{"formula": "In2CO", "sg": "Fd-3m", "xc": "PBEsol+D3(BJ)", "remark": "doubtful: it includes the strain energy of another functional's geometry", "ΔE vs. R-3m order [meV/atom]": 14.40}
{"formula": "PbCdTe2", "sg": "No. 123", "xc": "MS2", "remark": "doubtful: it includes the strain energy of another functional's geometry", "ΔE vs. R-3m order [meV/atom]": 29.47}